First-principles data

PtSe2, neutral platinum vacancy defect in a sheet, selenium-rich, 36 atoms/cell
functional: PBEsol
defect formation energy: 2.22 eV

SnSi5C6 in P3m1, #156, neutral carbon vacancy defect (site 5 of 6), supercell size: 48 atoms, reference: pure elements
functional: PET-OMAD-S+D3(BJ) (machine-learned potential)
defect formation energy: 3.33 eV

ZrTi3N4 in Pm-3m, #221, neutral zirconium vacancy defect, supercell size: 32 atoms, reference: pure elements
functional: PBEsol
defect formation energy: 3.97 eV

In2GaAs2Sb in P3m1, #156, neutral arsenic on the antimony site, supercell size: 24 atoms, reference: pure elements
functional: PBEsol
defect formation energy: -0.43 eV

CoNi3Si8 in Cmmm, #65, neutral nickel vacancy defect (site 1 of 2), supercell size: 24 atoms, reference: pure elements
functional: SevenNet-0 (machine-learned potential)
defect formation energy: 2.04 eV

HfSTe, neutral hafnium vacancy defect in a sheet, supercell of 36 atoms at an in-plane biaxial strain of +2.4%, chemical potentials of the pure elements
functional: PW91
remark: doubtful: it includes the strain energy of another functional's geometry
defect formation energy: 4.24 eV

Nb2AsP in Cc, #9, neutral lithium interstitial defect, supercell size: 32 atoms, reference: pure elements
functional: r2SCAN
defect formation energy: 0.85 eV

Ge-III, neutral germanium vacancy (site 1 of 2), supercell size: 24 atoms, reference: pure elements
functional: r2SCAN
remark: doubtful: it includes the strain energy of another functional's geometry
defect formation energy: 2.54 eV

cubic SnTe, neutral copper interstitial defect, tellurium-rich, 32 atoms/cell
functional: optB88-vdW
defect formation energy: 1.21 eV

gamma-GaSe in R3m, neutral Ga-on-Se antisite (site 2 of 2), 28-atom cell, Ga-rich
functional: PBE+D3(BJ)
defect formation energy: 1.96 eV

In3GaPAs3 in R3m, #160, neutral gallium vacancy defect, supercell size: 32 atoms, reference: pure elements
functional: PBEsol
defect formation energy: 3.26 eV

Li2ZrTeO6 in R3, neutral Li vacancy (site 1 of 2), 40-atom cell, from the pure elements
functional: PBE
defect formation energy: 4.93 eV